Computed values

formula  space group  case  theory  remark  result
PdTi2S4  C2/m  -  r2SCAN meta-GGA  -  energy of the highest-frequency phonon mode 48 meV
Y6ZnSi2S14  P3  -  r2SCAN meta-GGA  -  clamped-ion dielectric permittivity ε(∞) 6.60; vibrational part of the static dielectric constant 11.0; index of refraction (n) 2.57; birefringence 0.008; reflectivity below the band gap 0.193; electronic polarisability 74.1 Å³ per formula unit
aluminium orthovanadate  P6_3mc  p-type carriers  HSE06 + spin-orbit coupling  -  Seebeck coefficient at 900 K and a carrier concentration of 1e+18 cm⁻³ 854 μV/K; Seebeck coefficient at 900 K and a carrier concentration of 1e+19 cm⁻³ 656 μV/K; Seebeck coefficient at 900 K and a carrier concentration of 1e+20 cm⁻³ 457 μV/K; Seebeck coefficient at 900 K and a carrier concentration of 1e+21 cm⁻³ 258 μV/K
Na5Y4Si4O16F  I-4  -  r2SCAN meta-GGA  -  average frequency weighted by the Na partial VDOS 171 cm⁻¹; average frequency weighted by the Y partial VDOS 195 cm⁻¹; average frequency weighted by the Si partial VDOS 600 cm⁻¹; average frequency weighted by the O partial VDOS 467 cm⁻¹; average frequency weighted by the F partial VDOS 262 cm⁻¹
BaSr3Ge2  Pmc21  electrons  r²SCAN + spin-orbit coupling  The undoped crystal's own electrons and holes change the coefficient by 10 μV/K or more up to 10¹⁸ per cm³ at 600 K and up to 10¹⁹ at 900 K, and the second set's often at heavier doping and lower temperature too. Those values hang on the gap, and on giving electrons and holes the same relaxation time. r2SCAN usually makes a gap too narrow. HSE06 gives these bands a gap of 0.54 eV  max. power factor/τ (Seebeck magnitude ≥ 100 μV/K, T = 300 K) 2.3 ×10¹⁰ W/(m K² s); max. power factor/τ (Seebeck magnitude ≥ 100 μV/K, T = 600 K) 6.4 ×10¹⁰ W/(m K² s); max. power factor/τ (Seebeck magnitude ≥ 100 μV/K, T = 900 K) 15 ×10¹⁰ W/(m K² s)
YAuTe2  Ima2  -  r²SCAN+rVV10 and r²SCAN  -  maximum longitudinal piezoelectric stress coefficient 0.25 C/m²; highest longitudinal piezoelectric charge constant d 2.7 pC/N; largest shear piezoelectric modulus d 6.5 pC/N; hydrostatic charge coefficient dh (absolute value) 3.9 pC/N; maximum longitudinal piezoelectric voltage coefficient g33* 11.2 mV m/N; maximum thickness-mode electromechanical coupling coefficient k_t² 0.4 %
orthorhombic BaSi2  Pnma  electrons  HSE06 + spin-orbit coupling  -  Seebeck coefficient at 600 K and a carrier concentration of 1e+18 cm⁻³ -668 μV/K; Seebeck coefficient at 600 K and a carrier concentration of 1e+19 cm⁻³ -470 μV/K; Seebeck coefficient at 600 K and a carrier concentration of 1e+20 cm⁻³ -283 μV/K; Seebeck coefficient at 600 K and a carrier concentration of 1e+21 cm⁻³ -129 μV/K
CuIn4AlSe8  P-42m  -  r²SCAN+rVV10 and r²SCAN  -  position of the strongest infrared absorption band 222 cm⁻¹; IR intensity of the most intense mode 526 km/mol; total infrared absorption intensity 2802 km/mol; frequency of the highest polar LO mode 372 cm⁻¹
tritin tetraoxide  P2_1/c  T = 300 K  r²SCAN+rVV10  -  frequency at which the normalised accumulated lattice thermal conductivity reaches 50% 43 cm⁻¹; frequency at which the normalised accumulated lattice thermal conductivity reaches 90% 131 cm⁻¹
Y3TaO7  P-1  -  r2SCAN meta-GGA  -  average frequency weighted by the Y partial VDOS 186 cm⁻¹; average frequency weighted by the Ta partial VDOS 177 cm⁻¹; average frequency weighted by the O partial VDOS 423 cm⁻¹
MgMnSbO6  P-31c  T = 600 K  r²SCAN+U  metallic, and in good metals electrons carry most of the heat; the lattice part leaves out scattering by electrons, so may be too high  a-axis lattice thermal conductivity 3.0 W/m-K; lattice contribution to the b-axis thermal conductivity 3.0 W/m-K; κ_lat (c axis) 2.0 W/m-K
strontium bismuth niobium oxide  Cmc2_1  -  r2SCAN meta-GGA  -  formation enthalpy -2.50 eV/atom
Ge4Te3Se  R3m  -  r²SCAN + spin-orbit coupling  The undoped crystal's own electrons and holes change the coefficient by 10 μV/K or more up to 10¹⁹ per cm³ at 600 K and up to 10²⁰ at 900 K, and the second set's often at heavier doping and lower temperature too. Those values hang on the gap, and on giving electrons and holes the same relaxation time. r2SCAN usually makes a gap too narrow. HSE06 gives these bands a gap of 0.42 eV  intrinsic carrier density at 300 K 7.7e+16 cm^-3; intrinsic carrier density at 600 K 3.4e+18 cm^-3; intrinsic carrier density at 900 K 1.6e+19 cm^-3
Co4Pt5  I4/mmm  -  DFT (PBEsol)  -  ρ (I ∥ a) at 300 K 8.4 micro-ohm cm; electrical resistivity along the c axis at 300 K 6.3 micro-ohm cm
magnesium hydrogen selenite  P2_1/c  T = 300 K  r2SCAN meta-GGA  -  frequency at which the normalised accumulated lattice thermal conductivity reaches 50% 52 cm⁻¹; frequency at which the normalised accumulated lattice thermal conductivity reaches 90% 197 cm⁻¹
Sr2GaNbO6  I4/m  T = 600 K  r2SCAN meta-GGA  -  ρc_v 3.17 MJ/(m³ K)